Simulation summary

## La/V co-doped tetragonal Hf<sub>0.5</sub>Zr<sub>0.5</sub>O<sub>2</sub> (P42/nmc) with 9.38% La and 9.38% V on the cation sites, unstressed, disorder represented by a single Hf<sub>13</sub>Zr<sub>13</sub>La<sub>3</sub>V<sub>3</sub>O<sub>64</sub> quasirandom cell
DFT (r2SCAN) results
remark: not checked against measurements; the tetragonal cell is distorted, and is tetragonal only on average
mean electronic dielectric constant: 5.00

## tetragonal (P42/nmc) Hf0.5Zr0.5O2 with Al on 6.25% of the cation sites and H on 3.12% of the anion sites, stress-free, one quasi-random Hf15Zr15Al2O62H2 cell
DFT (LDA) results
remark: not checked against measurements; the tetragonal cell is distorted, and is tetragonal only on average; the cell is held, and may deform if free
mean electronic dielectric constant: 5.29

## monoclinic (P21/c) HfO2 with Sc on 9.38% of the cation sites and V on 9.38% of the cation sites, stress-free, one quasi-random Hf26Sc3V3O64 cell
DFT (r2SCAN) results
remark: not checked against measurements
mean electronic dielectric constant: 4.89

## tetragonal (P42/nmc) HfO2 with Sc on 12.5% of the cation sites and W on 6.25% of the cation sites, stress-free, one quasi-random Hf26Sc4W2O64 cell
r2SCAN+rVV10 results
remark: not checked against measurements; the tetragonal cell is distorted, and is tetragonal only on average; the atoms moved further after the cell was relaxed, which leaves some stress
mean electronic dielectric constant: 4.84

## polar Pca2₁ Hf<sub>0.25</sub>Zr<sub>0.75</sub>O<sub>2</sub> containing Ba on 3.12% of cation sites together with compensating O-site vacancies on 1.56% of O sites, unstressed, disorder represented by a single Zr<sub>24</sub>Hf<sub>7</sub>BaO<sub>63</sub> quasirandom cell
DFT (r2SCAN) results
remark: not checked against measurements
mean electronic dielectric constant: 4.93

## monoclinic (P21/c) ZrO<sub>2</sub> with Al on 6.25% of cation sites and H on 3.12% of anion sites, unstressed, disorder represented by a single Zr<sub>30</sub>Al<sub>2</sub>O<sub>62</sub>H<sub>2</sub> quasirandom cell
DFT (PBEsol) results
remark: not checked against measurements
mean electronic dielectric constant: 5.23

## polar orthorhombic (Pca21) HfO2 with Ba on 6.25% of the cation sites and Nb on 12.5% of the cation sites, stress-free, one quasi-random Hf26Nb4Ba2O64 cell
hybrid DFT (HSE06) results
remark: not checked against measurements
mean electronic dielectric constant: 4.59

## non-centrosymmetric orthorhombic Pca21 ZrO<sub>2</sub> with Se on 3.12% of the anion positions, σ = 0, Zr<sub>32</sub>O<sub>62</sub>Se<sub>2</sub> supercell
DFT (PBEsol) results
remark: not checked against measurements
mean electronic dielectric constant: 5.91

## tetragonal P42/nmc Hf<sub>0.5</sub>Zr<sub>0.5</sub>O<sub>2</sub> co-doped with Y on 6.25% of cation sites and H on 3.12% of anion sites, unstressed, disorder represented by a single Hf<sub>15</sub>Zr<sub>15</sub>Y<sub>2</sub>O<sub>62</sub>H<sub>2</sub> quasirandom cell
DFT (LDA) results
remark: not checked against measurements
mean electronic dielectric constant: 5.39

## polar orthorhombic (Pca21) ZrO2 with C on 3.12% of the anion sites and compensating vacancies on 3.12% of the O sites, stress-free, Zr32C2O60 cell
hybrid DFT (HSE06) results
remark: not checked against measurements
mean electronic dielectric constant: 4.92

## polar orthorhombic (Pca21) HfO<sub>2</sub> with La on 6.25% of the cation sites and V on 6.25% of the cation sites, unstressed, disorder represented by a single Hf<sub>28</sub>La<sub>2</sub>V<sub>2</sub>O<sub>64</sub> quasirandom cell
DFT (r2SCAN) results
remark: not checked against measurements
mean electronic dielectric constant: 4.88

## monoclinic Hf<sub>0.5</sub>Zr<sub>0.5</sub>O<sub>2</sub> (P21/c) alloyed with Zn and W at 6.25% and 6.25% of the metal sites, respectively, unstressed, disorder represented by a single Hf<sub>14</sub>Zr<sub>14</sub>Zn<sub>2</sub>W<sub>2</sub>O<sub>64</sub> quasirandom cell
DFT (PBEsol) results
remark: not checked against measurements
mean electronic dielectric constant: 5.30

## tetragonal (P42/nmc) HfO2 with Y on 6.25% of the cation sites and Mo on 3.12% of the cation sites, stress-free, one quasi-random Hf29Y2MoO64 cell
DFT (LDA) results
remark: not checked against measurements; the tetragonal cell is distorted, and is tetragonal only on average; the cell is held, and may deform if free
mean electronic dielectric constant: 5.28

## tetragonal (P42/nmc) Hf<sub>0.5</sub>Zr<sub>0.5</sub>O<sub>2</sub>:Ag with Ag at a cation-site fraction of 6.25% and compensating V_O at an O-site fraction of 4.69%, unstressed, disorder represented by a single Hf<sub>15</sub>Zr<sub>15</sub>Ag<sub>2</sub>O<sub>61</sub> quasirandom cell
r2SCAN+rVV10 results
remark: not checked against measurements; the tetragonal cell is distorted, and is tetragonal only on average
mean electronic dielectric constant: 4.86

## monoclinic HfO<sub>2</sub> (P21/c) alloyed with Mg and Mo at 6.25% and 6.25% of the metal sites, respectively, unstressed, disorder represented by a single Hf<sub>28</sub>Mg<sub>2</sub>Mo<sub>2</sub>O<sub>64</sub> quasirandom cell
DFT (PBEsol) results
remark: not checked against measurements
mean electronic dielectric constant: 5.22

## monoclinic (P21/c) ZrO<sub>2</sub> with Al on 3.12% of cation sites and Cl on 1.56% of anion sites, unstressed, disorder represented by a single Zr<sub>31</sub>AlO<sub>63</sub>Cl quasirandom cell
DFT (LDA) results
remark: not checked against measurements
mean electronic dielectric constant: 5.26

## polar orthorhombic (Pca21) Hf0.5Zr0.5O2 with Li on 6.25% of the cation sites and compensating vacancies on 4.69% of the O sites, stress-free, one quasi-random Hf15Zr15Li2O61 cell
DFT (PBEsol) results
remark: not checked against measurements; the polar phase is strongly distorted
mean electronic dielectric constant: 5.11

## monoclinic (P21/c) Hf0.25Zr0.75O2 with Ti on 6.25% of the cation sites, stress-free, one quasi-random Zr23Hf7Ti2O64 cell
DFT (PBEsol) results
remark: not checked against measurements
mean electronic dielectric constant: 5.35

## monoclinic (P21/c) HfO2 with La on 12.5% of the cation sites and compensating vacancies on 3.12% of the O sites, with the dopants filling adjacent cation planes in turn, normal to the polar phase's a axis, stress-free, Hf28La4O62 cell
DFT (r2SCAN) results
remark: not checked against measurements
mean electronic dielectric constant: 4.51

## Ga/P co-doped tetragonal Hf<sub>0.5</sub>Zr<sub>0.5</sub>O<sub>2</sub> (P42/nmc) with 9.38% Ga and 9.38% P on the cation sites, unstressed, disorder represented by a single Hf<sub>13</sub>Zr<sub>13</sub>Ga<sub>3</sub>P<sub>3</sub>O<sub>64</sub> quasirandom cell
DFT (PBEsol) results
remark: not checked against measurements; the tetragonal cell is distorted, and is tetragonal only on average
mean electronic dielectric constant: 5.05

## polar Pca2₁ Hf<sub>0.5</sub>Zr<sub>0.5</sub>O<sub>2</sub> containing Pr on 18.8% of cation sites together with compensating O-site vacancies on 4.69% of O sites, unstressed, disorder represented by a single Hf<sub>13</sub>Zr<sub>13</sub>Pr<sub>6</sub>O<sub>61</sub> quasirandom cell
DFT (r2SCAN) results
remark: not checked against measurements; the polar phase is strongly distorted
mean electronic dielectric constant: 4.72

## polar orthorhombic (Pca21) ZrO2 with Y on 12.5% of the cation sites and compensating vacancies on 3.12% of the O sites, (001) film at -2% biaxial strain, one quasi-random Zr28Y4O62 cell
DFT (PBEsol) results
remark: not checked against measurements; a more distorted form of the stress-free polar phase is lower
mean electronic dielectric constant: 5.30

## polar orthorhombic (Pca21) Hf0.5Zr0.5O2 with La on 3.12% of the cation sites and P on 3.12% of the cation sites, stress-free, one quasi-random Hf15Zr15LaPO64 cell
DFT (LDA) results
remark: not checked against measurements
mean electronic dielectric constant: 5.25

## polar orthorhombic (Pca21) Hf<sub>0.5</sub>Zr<sub>0.5</sub>O<sub>2</sub> with Ba on 6.25% of the cation sites and Nb on 12.5% of the cation sites, unstressed, disorder represented by a single Hf<sub>13</sub>Zr<sub>13</sub>Nb<sub>4</sub>Ba<sub>2</sub>O<sub>64</sub> quasirandom cell
DFT (PBEsol) results
remark: not checked against measurements
mean electronic dielectric constant: 5.57